Simulation summary

Formula; Case; Method; Hirshfeld charge of the molybdenum atom in the product [e]; Hirshfeld charge of the silicon atom in the product [e]
gas-phase addition MoO2(acac)2 + SiH4 → Mo(SiH3O)(acac)2(OH); acac: acetylacetonate; ωB97X-D3(BJ); 0.78; 0.35